{"compound": "Nb1 S8 Ta2 W1", "space_group": "P3m1", "system": "neutral Nb-site vacancy (V_Nb), relative to the pure elements, supercell of 48 atoms", "method": "HSE06", "remark": "doubtful: it includes the strain energy of another functional's geometry", "E_form [eV]": 6.46}
{"compound": "Fr2CuF5", "space_group": "P4/mmm", "system": "neutral F vacancy (5-fold site), 32-atom cell, from the pure elements", "method": "HSE06", "remark": "doubtful: it includes the strain energy of another functional's geometry", "E_form [eV]": 1.35}
{"compound": "Ba1 Bi1 O6 Os1", "space_group": "P312", "system": "neutral O-site vacancy (V_O), relative to the pure elements, supercell of 27 atoms", "method": "r²SCAN", "E_form [eV]": 1.34}
{"compound": "Hf2 Pd4 Si4 Zr1", "space_group": "C2/m", "system": "neutral Si interstitial (Si_i), relative to the pure elements, supercell of 33 atoms", "method": "r²SCAN", "E_form [eV]": 3.17}